formula  system  theory  calculated lowest direct bandgap [eV]
WTe2  sheet, two layers, parallel, Te over Te  TPSS  1.105